Crystal & Symmetry & System & Functional & Result \\
\hline
trigonal Ta$_2$ScBa$_3$O$_9$ & P$\bar{3}$m1, no. 164 & neutral vacant Ta site, 30-atom supercell, elemental reference states & MACE-MPA-0 (machine-learned potential) & defect formation energy 10.09 eV \\
triclinic Cu$_2$Au$_{10}$Ca & P$\bar{1}$, no. 2 & - & r2SCAN+SOC & density of states within about 0.4 eV of the Fermi level 0.276 states/eV per atom \\
cubic CoNbGe (110) surface & F$\bar{4}$3m, no. 216 & film thickness 6.0 Å & r2SCAN & calculated band gap 0.00 eV \\
YPd3Al2 & P63/mmc & neutral Pd vacancy (4-fold site), 36-atom cell, from the pure elements & MACE-MPA-0 (machine-learned potential) & defect formation energy 1.96 eV \\
orthorhombic Al$_2$CuPd$_6$ (100) surface & Fmmm, no. 69 & film thickness 8.0 Å & PBEsol & surface energy 1.78 J/m2 \\
hexagonal IrLi$_2$Si$_3$ & P6$_3$/mmc, no. 194 & - & MACE-MPA-0 (machine-learned potential) & energy of formation -0.45 eV/atom \\
CsRbNa2S2 & P4mm & Li substituting for Na, 1 in 8 & PET-OMat-S (machine-learned potential) & substitution energy -0.20 eV \\
rhombohedral Cu$_2$MgSe$_2$ (11$\bar{2}$0) surface & R$\bar{3}$m, no. 166 & film thickness 7.8 Å & r2SCAN & ionization energy 5.05 eV \\